compound, system, functional, remark, result
added bromine atom in amorphous Ta36Si14N50, "in one cell, at the highest saddle of the easiest endless path, with nearby atoms Si 2.30, Ta 2.48, N 2.53, Ta 2.60, N 2.63, Ta 2.70, Ta 3.01 Å away, without zero-point energy", PBEsol on rescaled r2SCAN geometries, not checked against measurements; for H in metallic glasses such barriers are mostly above the measured ones; a learned potential made the glass, "activation energy of permeation (per atom, from Br2 gas) 3.70 eV"
added carbon atom in amorphous WN, "in one cell, at the highest saddle of the easiest endless path, with nearby atoms W 1.92, N 1.94, W 1.98, W 2.14 Å away, without zero-point energy", RPBE on rescaled r2SCAN geometries, "not checked against measurements; a cell of the glass isn't fully settled; the settled glass's own saddles weren't calculated, which makes the barrier unsure; for H in metallic glasses such barriers are mostly above the measured ones; a learned potential made the glass", "activation energy of permeation (per atom, from diamond) 2.92 eV"
added nitrogen atom in amorphous Ru80P20, "in one cell, at the highest saddle of the easiest endless path, with nearby atoms Ru 1.87, Ru 1.89, Ru 1.93 Å away, without zero-point energy", DFT (r2SCAN), not checked against measurements; for H in metallic glasses such barriers are mostly above the measured ones; a learned potential made the glass, "activation energy of permeation (per atom, from N2 gas) 1.71 eV; activation energy of diffusion 1.41 eV"
added boron atom in amorphous Ta4N5, "in one cell, at the highest saddle of the easiest endless path, with nearby atoms N 1.44, N 1.55, Ta 2.41, Ta 2.47, Ta 2.71 Å away, without zero-point energy", PBEsol on rescaled r2SCAN geometries, not checked against measurements; for H in metallic glasses such barriers are mostly above the measured ones; a learned potential made the glass, "activation energy of permeation (per atom, from α-rhombohedral B) 1.66 eV"
added carbon atom in amorphous W2C, "mean over cells, without zero-point energy", PBEsol on rescaled r2SCAN geometries, "not checked against measurements; an unconverged hop may be higher; exchange with the host's own atoms wasn't searched, and may be easier; for H in metallic glasses such barriers are mostly above the measured ones; a learned potential made the glass", "activation energy of permeation (per atom, from diamond) 2.31 eV; activation energy of diffusion 2.49 eV"
an extra H atom in amorphous Cu60Zr40, "mean over cells, without zero-point energy", RPBE on rescaled r2SCAN geometries, the same calculation in r2SCAN missed its lab check on diffusion barriers; for H in metallic glasses such barriers are mostly above the measured ones; a learned potential made the glass, "activation energy of permeation (per atom, from H2 gas) 0.05 eV; activation energy of diffusion 0.72 eV"
added carbon atom in amorphous W36Si14N50, "in one cell, at the highest saddle of the easiest endless path, with nearby atoms N 1.29, W 2.18, W 2.28 Å away, without zero-point energy", DFT (r2SCAN), "not checked against measurements; the glass itself settled at a saddle, which makes this unsure; for H in metallic glasses such barriers are mostly above the measured ones; a learned potential made the glass", "activation energy of permeation (per atom, from diamond) 3.04 eV"
an extra S atom in amorphous Ru50Ta50, "in one cell, at the highest saddle of the easiest endless path, with nearby atoms Ru 2.15, Ru 2.21, Ta 2.37, Ru 2.38, Ta 2.52, Ta 2.55, Ta 2.71 Å away, without zero-point energy", PBEsol on rescaled r2SCAN geometries, not checked against measurements; the chain of hops may not join up in DFT; for H in metallic glasses such barriers are mostly above the measured ones; a learned potential made the glass, "activation energy of permeation (per atom, from triplet S2 gas) -0.20 eV; activation energy of diffusion 2.16 eV"